1. Ba₂La₂NiTe₂O₁₂ in R3̄, no. 148, neutral Ni self-interstitial (Niᵢ), supercell of 38 atoms: DFT (PBEsol) net spin moment of the cell 4 μB, largest spin moment on one atom 1.275 μB
2. CaAg2GeF8 in Cmmm, (010) surface, 11.4 Å film: DFT-LDA electron affinity 4.8 eV
3. MnSbS₂Cl in Pnma, no. 62, Te substitutional on S (Te_S) (5-fold site), site fraction 1/16: DFT-LDA (remark: not the ground state) net spin moment of the cell 40 μB, largest spin moment on one atom 4.718 μB
4. TiGe in Cmcm, no. 63, (001) surface, film thickness 5.5 Å: r2SCAN+SOC work function 4.1 eV
5. CaFe₂BiO₆ in R3, no. 146, Mn substitutional on Fe (Mn_Fe) (site 2 of 2), Mn doping level: 25%: HSE06 hybrid DFT net spin moment of the cell 17 μB, largest spin moment on one atom 4.037 μB
6. cubic BaSnO3 in Pm-3m, W substituting for Sn, 1 in 8: r2SCAN meta-GGA theoretical widest gap near the Fermi level 1.588 eV, theoretical gap between filled and empty levels 0.000 eV [lab value: BaSnO3 (cubic perovskite, Pm-3m): band gap 2.99 eV (single crystal, 298 K, indirect, melt-grown, undoped, optical absorption)]
7. ZnGeSe in P3m1, no. 156: DFT-LDA density of states within about 0.4 eV of the Fermi level 0.331 states/eV per atom
8. ScPdSi in Pnma, no. 62, (001) surface, film thickness 11.2 Å: DFT (PBEsol) density of states within about 0.2 eV of the Fermi level 0.777 states/eV per atom